DFT results

B2PSb (space group R3m, #160), uniaxial strain ε = +1% along [11-20] | HSE06 | theoretical smallest direct gap: 1.632 eV
Ba2Ag2S2Se (space group C2/m, #12), (001) plane strained biaxially by -1.5% | r2SCAN | lowest Γ-point phonon frequency excluding acoustic modes (imaginary reported as negative): 53.57 1/cm
niobium (Nb) (space group Fddd, #70), under 9 GPa pressure | HISS | lowest Γ-point phonon frequency excluding acoustic modes (imaginary reported as negative): -33.94 1/cm
In2Ga2PSb3 (space group Cm, #8) | r2SCAN | lowest Γ-point phonon frequency excluding acoustic modes (imaginary reported as negative): 40.55 1/cm
ZnGa2SSe3 (space group P1, #1) | PBEsol+D3(BJ) | formation energy from the elements: -0.64 eV atom⁻¹
Y3AuNiCuAl3 (space group P-6) | PET-OMat-S (machine-learned potential) | C44: 55.62 GPa | VRH Poisson's ratio: 0.353 | aggregate compressional wave velocity VP: 4.418 km/s | shear sound speed (polycrystalline): 2.107 km/s | Debye temperature derived from elastic moduli: 261.9 K
Mg6In2N (space group Fm-3m, #225) | r2SCAN+D4 | N(E) within ~0.2 eV of EF: 0.421 states/eV per atom
Eu10MgCd (space group I4/mmm, #139) | r2SCAN | volume per atom: 38.6 Å^3/atom
InGeGaTe3 (space group I4mm, #107), (100) plane strained biaxially by +1% | PET-OMat-S (machine-learned potential) | lowest Γ-point phonon frequency excluding acoustic modes (imaginary reported as negative): -65.69 1/cm
dolomite-type BaB2SnO6, (0001) plane strained biaxially by -1% | r2SCAN+SOC | strain energy per atom: 1.548 meV per atom | avg. in-plane stress (+ = tension): -1.904 GPa
Y2Sc2CSb2 (space group I4/mmm, #139) | HSE06 | N(E) within ~0.2 eV of EF: 0.774 states/eV per atom
Co4Al3Ge (space group P4/mmm, #123) | AM05 (remark: doubtful: it includes the strain energy of another functional's geometry) | formation energy from the elements: -0.52 eV atom⁻¹
mercury selenide (HgSe) (space group Pnma, #62), (100)-plane biaxial strain: -2.25%, cell clamped out of plane | r2SCAN+D3(BJ) | average nearest-neighbor distance: 2.551 Å | shortest Se nearest-neighbour distance: 2.551 Å | first-shell Se bond distance (max.): 2.622 Å
La2Ni2GeSi (space group P-6m2, #187) | PET-OMat-S (machine-learned potential) | volume per atom: 20.9 Å^3/atom
Ga6Se5S (space group P3m1), at 6 GPa | LDA | volume per atom: 20.5 Å^3/atom
Al4Ge (space group I4/m, #87) | TPSS | formation energy from the elements: 0.06 eV atom⁻¹
TaAl2 (space group Cmmm, #65) | AM05 | N(E) within ~0.2 eV of EF: 0.457 states/eV per atom
SnGe (space group Cmcm, #63), at the lattice parameters of AlGe | LDA | N(E) within ~0.2 eV of EF: 0.425 states/eV per atom | average Fermi velocity: 11.95 10⁵ m/s
MgScPtAu (space group F-43m, #216) | optPBE-vdW | bulk elastic modulus: 110 GPa
Cu2CdSiO4 (space group C2/m, #12) | PBEsol (remark: without LO-TO splitting) | highest optical phonon frequency at Γ: 753 1/cm
In2GaTeSe2 (space group P3m1, #156), uniaxial strain ε = +1.6% along [11-20] | WC | theoretical smallest direct gap: 0.180 eV
CdHg4SSeTe3 (space group Cm) | HISS | theoretical energy band gap: 0.33 eV
HfZrNi4B4 (space group Cmmm, #65) | HSE06 | N(E) within ~0.4 eV of EF: 0.355 states/eV per atom | maximum zone-centre vibrational frequency of the computational cell: 699.3 1/cm
LaPd4Au (space group Cmmm, #65) | PET-OMat-S (machine-learned potential) | bulk elastic modulus: 119 GPa
CoNi3Te8 (space group R-3, #148) | r2SCAN | formation energy from the elements: -0.15 eV atom⁻¹
Li2RbPSe3S (space group Cm, #8) | HSE06 | theoretical energy band gap: 2.69 eV
W3CrSi2C6 (space group P3m1, #156) | MACE-MPA-0 (machine-learned potential) | formation energy from the elements: 0.28 eV atom⁻¹
Ba2CuAu (space group P6_3/mmc, #194) | CHGNet 0.3.0 (machine-learned potential) | volume per atom: 38.4 Å^3/atom
chi-WCo3, (0001)-plane biaxial strain: -3%, cell clamped out of plane | PBEsol+SOC | magnetization M: 0.15 μB/atom
ZrZnIn2 (space group P4/mmm, #123), under 1.5 GPa pressure | HSE06 | N(E) within ~0.2 eV of EF: 0.210 states/eV per atom | average Fermi velocity: 10.14 10⁵ m/s
CoPd5 (space group P-62m, #189), (10-10) plane strained biaxially by +2.25% | PBEsol | volume per atom: 14.4 Å^3/atom
GeSi4C4Sn (space group I-4, #82) | PBEsol | formation energy from the elements: 0.16 eV atom⁻¹